Computed values

formula & symmetry & system & theory & remark & result \\
\hline
β-gallium sesquioxide & - & antimony substituting for gallium, charge +1, spin 1/2, on the Ga site with 6 O at a mean 2.00 Å, about Cs symmetry, nucleus: O with 2 Ga at 1.85 Å and 1 Sb at 2.07 Å, 2.07 Å from the atom with the most spin & DD-PBE0 on HSE06 geometries & this charge is never the stable one & isotropic ¹⁷O hyperfine coupling a -161 MHz; axial ¹⁷O hyperfine coupling b (A∥ = a + 2b) -14.3 MHz; quadrupole coupling eQVzz/h of ¹⁷O 6.81 MHz; net spin on the atom (in its Voronoi cell) 0.099 electrons \\
corundum (aluminum(III) oxide) & - & yttrium–oxygen defect pair (Y$_{\mathrm{Al}}$–O$_{\mathrm{i}}$), charge +1, spin 1/2, about C1 symmetry, nucleus: O with 3 Al at 1.82 to 1.95 Å and 1 Y at 2.08 Å, 2.38 Å from the atom with the most spin & DD-PBE0 on HSE06 geometries & - & isotropic ¹⁷O hyperfine coupling a -6.25 MHz; axial ¹⁷O hyperfine coupling b (A∥ = a + 2b) -4.38 MHz; quadrupole coupling eQVzz/h of ¹⁷O 2.91 MHz; net spin on the atom (in its Voronoi cell) 0.021 electrons \\
HfZrO4 & Pc & Ta on Hf's site next to interstitial H, polar orthorhombic phase, Hf and Zr in alternate (001) planes, charge -1, spin 1/2, about C1 symmetry, nucleus: O with 1 Ta at 2.05 Å, 2 Zr at 2.05 to 2.13 Å and 1 H at 2.28 Å, 2.05 Å from the atom with the most spin & DD-PBE0 on HSE06 geometries & - & isotropic ¹⁷O hyperfine coupling a -1.74 MHz; axial ¹⁷O hyperfine coupling b (A∥ = a + 2b) -5.58 MHz; quadrupole coupling eQVzz/h of ¹⁷O 2.56 MHz; net spin on the atom (in its Voronoi cell) 0.052 electrons \\
monoclinic hafnium(IV) oxide & P2$_1$/c, monoclinic & yttrium–zirconium defect pair (Y$_{\mathrm{Hf}}$–Zr$_{\mathrm{Hf}}$), charge 0, spin 1/2, about C1 symmetry, nucleus: O with 2 Hf at 2.14 to 2.16 Å and 1 Y at 2.37 Å, with the most spin & HSE06 & - & isotropic ¹⁷O hyperfine coupling a -44.0 MHz; axial ¹⁷O hyperfine coupling b (A∥ = a + 2b) -118 MHz; quadrupole coupling eQVzz/h of ¹⁷O -14.3 MHz; field-gradient asymmetry η 0.29; net spin on the atom (in its Voronoi cell) 0.798 electrons; net s spin on the atom (in its PAW sphere) 0.011 electrons \\
baddeleyite (zirconium(IV) oxide) & - & silicon–titanium defect pair (Si$_{\mathrm{Zr}}$–Ti$_{\mathrm{Zr}}$), charge -1, spin 1/2, about C1 symmetry, nucleus: O with 1 Ti at 2.06 Å and 3 Zr at 2.18 to 2.31 Å, 2.06 Å from the atom with the most spin & HSE06 & - & isotropic ¹⁷O hyperfine coupling a 2.84 MHz; axial ¹⁷O hyperfine coupling b (A∥ = a + 2b) -1.47 MHz; quadrupole coupling eQVzz/h of ¹⁷O -0.81 MHz; field-gradient asymmetry η 0.63; net spin on the atom (in its Voronoi cell) 0.008 electrons; net p spin on the atom (in its PAW sphere) -0.004 electrons \\
low quartz (silicon(IV) oxide) & - & hafnium–nitrogen defect pair (Hf$_{\mathrm{Si}}$–N$_{\mathrm{O}}$), charge +2, spin 1/2, about C1 symmetry, nucleus: O with 1 Si at 1.63 Å and 1 Hf at 1.91 Å, 2.74 Å from the atom with the most spin & PBEsol on HSE06 geometries & - & isotropic ¹⁷O hyperfine coupling a -5.55 MHz; axial ¹⁷O hyperfine coupling b (A∥ = a + 2b) -4.25 MHz; quadrupole coupling eQVzz/h of ¹⁷O -2.76 MHz; net spin on the atom (in its Voronoi cell) 0.028 electrons \\
sinoite (disilicon dinitride oxide) & - & boron–phosphorus defect pair (B$_{\mathrm{Si}}$–P$_{\mathrm{Si}}$), charge -1, spin 1/2, about C1 symmetry, nucleus: O with 1 Si at 1.63 Å and 1 P at 1.65 Å, 1.65 Å from the atom with the most spin & PBEsol on HSE06 geometries & this charge is never the stable one & isotropic ¹⁷O hyperfine coupling a -124 MHz; axial ¹⁷O hyperfine coupling b (A∥ = a + 2b) -13.9 MHz; quadrupole coupling eQVzz/h of ¹⁷O -6.77 MHz; net spin on the atom (in its Voronoi cell) 0.109 electrons \\
4H-carborundum & P6$_3$mc, hexagonal & gallium–oxygen defect pair (Ga$_{\mathrm{Si}}$–O$_{\mathrm{i}}$), 4H polytype, charge 0, spin 1/2, on the quasi-cubic site of Si, about Cs symmetry, nucleus: O with 1 C at 1.35 Å, 1 Si at 1.65 Å and 1 Ga at 2.01 Å, part of the defect, 1.35 Å from the atom with the most spin & PBEsol on HSE06 geometries & - & isotropic ¹⁷O hyperfine coupling a -21.3 MHz; axial ¹⁷O hyperfine coupling b (A∥ = a + 2b) -16.9 MHz; quadrupole coupling eQVzz/h of ¹⁷O 7.74 MHz; net spin on the atom (in its Voronoi cell) 0.097 electrons \\
bixbyite diindium trioxide & Ia$\bar{3}$, cubic & tellurium substituting for oxygen, charge +1, spin 1/2, about C1 symmetry, nucleus: O with 4 In at 2.14 to 2.28 Å, 3.36 Å from the atom with the most spin & HSE06 & this charge is never the stable one & isotropic ¹⁷O hyperfine coupling a -46.3 MHz; axial ¹⁷O hyperfine coupling b (A∥ = a + 2b) -8.73 MHz; quadrupole coupling eQVzz/h of ¹⁷O -2.15 MHz; field-gradient asymmetry η 0.54; net spin on the atom (in its Voronoi cell) 0.060 electrons; net s spin on the atom (in its PAW sphere) 0.006 electrons \\
cubic yttrium sesquioxide & Ia$\bar{3}$, cubic & aluminum–nitrogen defect pair (Al$_{\mathrm{Y}}$–N$_{\mathrm{O}}$), charge +2, spin 1/2, on the Y site with 6 O at a mean 2.28 Å, about C1 symmetry, nucleus: O with 1 Al at 1.81 Å and 3 Y at 2.30 to 2.45 Å, 2.73 Å from the atom with the most spin & DD-PBE0 on HSE06 geometries & - & isotropic ¹⁷O hyperfine coupling a -3.98 MHz; axial ¹⁷O hyperfine coupling b (A∥ = a + 2b) -2.28 MHz; quadrupole coupling eQVzz/h of ¹⁷O -1.94 MHz; net spin on the atom (in its Voronoi cell) 0.012 electrons \\
zircon-type hafnium(IV) silicate & - & cobalt substituting for hafnium, charge -3, spin 1, about C2v symmetry, nucleus: O with 1 Si at 1.59 Å, 1 Hf at 2.11 Å and 1 Co at 2.27 Å, 2.27 Å from the atom with the most spin, mean of 2 alike & HSE06 & - & isotropic ¹⁷O hyperfine coupling a -11.1 MHz; axial ¹⁷O hyperfine coupling b (A∥ = a + 2b) -1.26 MHz; quadrupole coupling eQVzz/h of ¹⁷O -2.82 MHz; field-gradient asymmetry η 0.44; net spin on the atom (in its Voronoi cell) 0.010 electrons; net s spin on the atom (in its PAW sphere) 0.002 electrons \\
hexagonal lanthanum sesquioxide & P$\bar{3}$m1, trigonal & fluorine–zirconium defect pair (F$_{\mathrm{O}}$–Zr$_{\mathrm{La}}$), charge +1, spin 1/2, on the O site with 6 La at a mean 2.73 Å, about C1 symmetry, nucleus: O with 1 Zr at 2.14 Å and 3 La at 2.31 to 2.37 Å, 2.14 Å from the atom with the most spin & PBEsol on HSE06 geometries & - & isotropic ¹⁷O hyperfine coupling a -3.03 MHz; axial ¹⁷O hyperfine coupling b (A∥ = a + 2b) -5.39 MHz; net spin on the atom (in its Voronoi cell) 0.066 electrons \\
rutile germanium(IV) oxide & - & oxygen divacancy (Vac$_{\mathrm{O}}$–Vac$_{\mathrm{O}}$), charge +1, spin 1/2, about C2h symmetry, nucleus: O with 3 Ge at 1.86 to 1.87 Å, 1.86 Å from the atom with the most spin, mean of 2 alike & PBEsol on HSE06 geometries & - & isotropic ¹⁷O hyperfine coupling a -40.6 MHz; axial ¹⁷O hyperfine coupling b (A∥ = a + 2b) -6.23 MHz; quadrupole coupling eQVzz/h of ¹⁷O 7.61 MHz; net spin on the atom (in its Voronoi cell) 0.041 electrons \\
cubic magnesium monoxide & Fm$\bar{3}$m, cubic & nitrogen–nitrogen defect pair (N$_{\mathrm{O}}$–N$_{\mathrm{O}}$), charge -1, spin 1/2, about D2h symmetry, nucleus: O with 6 Mg at 2.08 to 2.14 Å, 3.02 Å from the atom with the most spin, mean of 8 alike & HSE06 & - & isotropic ¹⁷O hyperfine coupling a -0.47 MHz; axial ¹⁷O hyperfine coupling b (A∥ = a + 2b) -0.83 MHz; quadrupole coupling eQVzz/h of ¹⁷O 0.21 MHz; field-gradient asymmetry η 0.56; net spin on the atom (in its Voronoi cell) 0.003 electrons; net p spin on the atom (in its PAW sphere) 0.003 electrons \\
monoclinic indium gallium zinc oxide & P2/m, monoclinic & tungsten–vacancy defect pair (W$_{\mathrm{In}}$–Vac$_{\mathrm{In}}$), Ga and Zn ordered in rows, charge -1, spin 1/2, on the In site with 6 O at a mean 2.19 Å and the In site with 6 O at a mean 2.19 Å, about C1 symmetry, nucleus: O with 1 W at 1.92 Å, 1 Ga at 1.96 Å and 1 In at 2.23 Å, 1.92 Å from the atom with the most spin & PBEsol on HSE06 geometries & sensitive to the k-mesh & isotropic ¹⁷O hyperfine coupling a -1.32 MHz; axial ¹⁷O hyperfine coupling b (A∥ = a + 2b) -5.39 MHz; quadrupole coupling eQVzz/h of ¹⁷O 2.77 MHz; net spin on the atom (in its Voronoi cell) 0.050 electrons \\
wurtzite ZnO & P63mc & Cu on Zn's site next to Ga on Zn's site, charge +1, spin 1/2, about C1 symmetry, nucleus: O with 1 Cu at 1.92 Å and 3 Zn at 1.95 to 2.00 Å, 1.92 Å from the atom with the most spin & PBEsol on HSE06 geometries & - & isotropic ¹⁷O hyperfine coupling a -9.86 MHz; axial ¹⁷O hyperfine coupling b (A∥ = a + 2b) -14.4 MHz; quadrupole coupling eQVzz/h of ¹⁷O -1.41 MHz; net spin on the atom (in its Voronoi cell) 0.086 electrons \\
tetragonal strontium titanium trioxide & - & fluorine–magnesium defect pair (F$_{\mathrm{O}}$–Mg$_{\mathrm{Ti}}$), charge 0, spin 1/2, on the O site with 4 Sr and 2 Ti at a mean 2.49 Å, about C1 symmetry, nucleus: O with 2 Ti at 1.92 to 2.07 Å and 2 Sr at 2.62 to 2.72 Å, 2.57 Å from the atom with the most spin & r2SCAN on HSE06 geometries & this charge is never the stable one; some of the distortion may be the host's own; in a test radical the isotropic part was over 25% off the all-electron value & isotropic ¹⁷O hyperfine coupling a -24.1 MHz; axial ¹⁷O hyperfine coupling b (A∥ = a + 2b) -25.4 MHz \\
anatase titanium(IV) oxide & - & aluminum–hydrogen defect pair (Al$_{\mathrm{Ti}}$–H$_{\mathrm{i}}$), charge +1, spin 1/2, about Cs symmetry, nucleus: O with 1 Al at 1.92 Å and 2 Ti at 1.92 to 1.97 Å, 2.63 Å from the atom with the most spin, mean of 2 alike & PBEsol on HSE06 geometries & a lower, rearranged state exists & isotropic ¹⁷O hyperfine coupling a -8.26 MHz; axial ¹⁷O hyperfine coupling b (A∥ = a + 2b) -11.3 MHz; quadrupole coupling eQVzz/h of ¹⁷O -1.41 MHz; net spin on the atom (in its Voronoi cell) 0.072 electrons \\